VTa2C2Si (I4mm, no. 107) by MACE-MPA-0 (machine-learned potential) => elastic stiffness c44 66.85 GPa, νH 0.319, longitudinal sound velocity vl (polycrystalline) 6.105 km/s, transverse sound velocity vt of the polycrystalline aggregate 3.149 km/s, Debye temperature derived from elastic moduli 445.0 K